Within DFT-PBE, MnGeO4 in Cmmm ((001)-plane biaxial strain: +1%) is found to have a longest Ge–neighbour distance in the first coordination sphere of 1.975 Å and a strain component in the direction normal to (001) of -0.575 %.

Within DFT-PBEsol, Si2CGe in Cm ((001)-plane biaxial strain: +2%) is found to have a longest Ge–neighbour distance in the first coordination sphere of 2.451 Å and a strain component in the direction normal to (001) of -1.258 %.

SnGeSi2O8 in P2/m ((001)-plane biaxial strain: +2.4%) was studied in DFT-PBE, where its longest Ge–neighbour distance in the first coordination sphere equals 1.951 Å and its strain component in the direction normal to (001) equals -2.400 %.

Si4C3Ge in Amm2 (+1.6% uniaxial deformation along [010]) was studied in DFT-r2SCAN, where its longest Ge–neighbour distance in the first coordination sphere equals 2.229 Å and its mean strain normal to the load axis equals -0.374 %.

RuGe2 in Cmce ((001)-plane biaxial strain: +2%) was studied in DFT-r2SCAN, where its longest Ge–neighbour distance in the first coordination sphere equals 3.119 Å and its strain component in the direction normal to (001) equals -2.671 %.

Si5C4Ge in Cm ((001)-plane biaxial strain: +2.4%) was studied in DFT-PBEsol, where its longest Ge–neighbour distance in the first coordination sphere equals 2.313 Å and its strain component in the direction normal to (001) equals -1.447 %.

Si4Ge3Sn in Cm (+1.6% uniaxial deformation along [010]) was studied in DFT-PBE, where its longest Ge–neighbour distance in the first coordination sphere equals 2.605 Å and its mean strain normal to the load axis equals -0.319 %.

Ge2N2O in Cmc21 was studied in DFT-PBE, where its longest Ge–neighbour distance in the first coordination sphere equals 1.861 Å.

SnGeSeTe in Pm (P = 1.5 GPa) was studied in rev-vdW-DF2, where its longest Ge–neighbour distance in the first coordination sphere equals 2.788 Å and its volume strain εV equals -4.618 %.

Pt3NiGeSi3 in Pm (+1% uniaxial deformation along [100]) was studied in DFT-PBEsol, where its longest Ge–neighbour distance in the first coordination sphere equals 2.788 Å and its mean strain normal to the load axis equals -0.356 %.

Within DFT-r2SCAN, Sn7Ge3Si6 in Pm (+1.5% biaxial strain in the (010) plane) is found to have a longest Ge–neighbour distance in the first coordination sphere of 2.728 Å and a strain component in the direction normal to (010) of -0.905 %.

GeSi2 in Cm (-0.8% uniaxial deformation along [010]) was studied in DFT-PBE, where its longest Ge–neighbour distance in the first coordination sphere equals 2.482 Å and its mean strain normal to the load axis equals 0.143 %.

RhGe in Pnma (+1.6% uniaxial deformation along [100]) was studied in DFT-r2SCAN, where its longest Ge–neighbour distance in the first coordination sphere equals 2.872 Å and its mean strain normal to the load axis equals -0.695 %.

Within DFT-PBEsol, GeSi2O6 in C2 ((001)-plane biaxial strain: -1.2%) is found to have a longest Ge–neighbour distance in the first coordination sphere of 1.742 Å and a strain component in the direction normal to (001) of 0.453 %.

Within DFT-PBEsol, Y2Re4SiGeC2 in Amm2 ((001)-plane biaxial strain: +0.8%) is found to have a longest Ge–neighbour distance in the first coordination sphere of 2.531 Å and a strain component in the direction normal to (001) of -0.683 %.

Within DFT-PBEsol, GeSi3O8 in Pmmm is found to have a longest Ge–neighbour distance in the first coordination sphere of 1.892 Å.

MgGeO3 in C2/m ((001)-plane biaxial strain: -1.5%) was studied in DFT-PBEsol, where its longest Ge–neighbour distance in the first coordination sphere equals 1.731 Å and its strain component in the direction normal to (001) equals 1.352 %.

Within DFT-PBEsol, Pt2GeSi in Pmc21 (+1.2% uniaxial strain along [001]) is found to have a longest Ge–neighbour distance in the first coordination sphere of 2.961 Å and a mean strain normal to the load axis of -0.406 %.

Within DFT-PBEsol, GeSi3 in C2 (-3% biaxial strain in the (001) plane) is found to have a longest Ge–neighbour distance in the first coordination sphere of 2.441 Å and a strain component in the direction normal to (001) of 2.035 %.

Within DFT-r2SCAN, Si3Ge5 in Pmm2 ((100)-plane biaxial strain: -0.75%) is found to have a longest Ge–neighbour distance in the first coordination sphere of 2.436 Å and a strain component in the direction normal to (100) of 0.333 %.

Within DFT-r2SCAN, Pt8Ge3Si5 in Pm (+1% uniaxial deformation along [100]) is found to have a longest Ge–neighbour distance in the first coordination sphere of 2.957 Å and a mean strain normal to the load axis of -0.336 %.

SiGe5N8 in Pm ((001)-plane biaxial strain: +1%) was studied in DFT-PBE, where its longest Ge–neighbour distance in the first coordination sphere equals 1.901 Å and its strain component in the direction normal to (001) equals -0.811 %.

Within DFT-PBE, GeSiO4 in C2 ((001)-plane biaxial strain: +1.5%) is found to have a longest Ge–neighbour distance in the first coordination sphere of 1.759 Å and a strain component in the direction normal to (001) of -0.333 %.

Ge3Si5 in Cm (P = 8 GPa) was studied in DFT-r2SCAN, where its longest Ge–neighbour distance in the first coordination sphere equals 2.380 Å and its volume strain εV equals -7.367 %.

Within DFT-PBEsol, PdNiGe2 in P21/m (-3% biaxial strain in the (010) plane) is found to have a longest Ge–neighbour distance in the first coordination sphere of 2.795 Å and a strain component in the direction normal to (010) of 4.332 %.

SnGe3Te4 in Cm (-1% biaxial strain in the (001) plane) was studied in DFT-r2SCAN, where its longest Ge–neighbour distance in the first coordination sphere equals 3.306 Å.

SiGe in P1 (P = 2.5 GPa) was studied in DFT-PBE, where its longest Ge–neighbour distance in the first coordination sphere equals 2.499 Å and its volume strain εV equals -3.380 %.

Within DFT-PBE, SnPbGe2Si16 in Pm ((001)-plane biaxial strain: +3%) is found to have a longest Ge–neighbour distance in the first coordination sphere of 2.484 Å and a strain component in the direction normal to (001) of -1.070 %.

Ir2Ni2SiGe3 in Pm (P = 12 GPa) was studied in DFT-PBEsol, where its longest Ge–neighbour distance in the first coordination sphere equals 2.734 Å and its volume strain εV equals -5.684 %.

SnSi2Ge3 in C222 ((001)-plane biaxial strain: +1%) was studied in DFT-PBEsol, where its longest Ge–neighbour distance in the first coordination sphere equals 2.602 Å and its strain component in the direction normal to (001) equals -0.832 %.

Within DFT-PBE, Pd2Ni2GeSi3 in Pm ((001)-plane biaxial strain: -1%) is found to have a longest Ge–neighbour distance in the first coordination sphere of 2.672 Å and a strain component in the direction normal to (001) of 1.099 %.

Within DFT-PBE, ZnGePAs in I212121 is found to have a longest Ge–neighbour distance in the first coordination sphere of 2.459 Å.